First-principles data

Calculations on the (100) surface of Hf2PdCu2 [P4/mbm] (13.6 Å film) with r2SCAN+D3(BJ)-ATM yield an E_vac − E_F of 3.76 eV.

With optB86b-vdW, we obtain for MoBr₂Cl₂ [#12] (remark: doubtful: it includes the strain energy of another functional's geometry) an enthalpy of formation of -0.98 eV per atom.

With r2SCAN+rVV10, we obtain for CaSnGeP₂ [#160] an optical transition energy (median) of 2.709 eV and an alloy formation enthalpy from the R-3m parent compounds CaGe₂P₂ and CaSn₂P₂ of 4.443 meV per atom.

Calculations on AcZnAsO [#129] with DFT-HSE06 yield a calculated E_g^dir of 1.202 eV.

Calculations on a neutral missing N atom (Va_N) in TaVN [#156] (27-atom supercell, elemental reference states) with OFR2 (remark: doubtful: it includes the strain energy of another functional's geometry) yield a formation energy of 3.15 eV.

With DFT-r2SCAN, we obtain for SrAg2InGa [Imm2] a unit-cell edge length a of 4.501 Å, a b lattice parameter of 4.590 Å and a c-axis length of 11.43 Å.

Calculations on BaMo₃Te₃ [#176] with DFT-HSE06 yield a density of electronic states g(E) within roughly 0.4 eV on either side of the Fermi level of 0.336 states/eV per atom.

Calculations on an atomically thin sheet of ZrSnS₄ [#8] (number of layers: 2) with r2SCAN+SOC yield a CBM depth below vacuum of 6.23 eV.

With vdW-DF-cx, we obtain for a Pb-on-Al substitution (PbAl) in Hf₂ZrAl [#123] (1-in-8 replacement) a density of electronic states g(E) within roughly 0.4 eV on either side of the Fermi level of 0.858 states/eV per atom.

Calculations on a Tl-on-In substitution (TlIn) (next to 4 P) in AgIn₃P₂Se₂ [#115] (1-in-12 replacement) with DFT-r2SCAN yield a substitution energy of 1.06 eV.

With r2SCAN+rVV10, we obtain for the Sn₅S₆ (010) surface [#12] (t_film = 5.6 Å) an E_surf of 0.77 J/m2.

With r2SCAN+SOC, we obtain for the (10-11) surface of SrO [P63/mmc] (14.9 Å film) a calculated E_gap of 2.20 eV. As measured, bulk SrO (Fm-3m) has a band gap of 5.8 eV.

Calculations on a P-on-Se substitution (PSe) (site 2 of 9) in a sheet of HfSn₄SSe₉ (1-in-18 replacement) with DFT-PBEsol yield a substitution energy of 2.08 eV.

Calculations on Y3C [Immm] with DFT-HSE06 yield a calculated E_gap of 0.00 eV.

Calculations on Ca₂Pd₃Sb [#194] with DFT-HSE06 yield a density of electronic states g(E) within roughly 0.4 eV on either side of the Fermi level of 0.428 states/eV per atom.

Calculations on an atomically thin sheet of ScTeI [#156] (number of layers: 4) with vdW-DF3-opt2 (remark: doubtful) yield an ionization potential of 4.01 eV.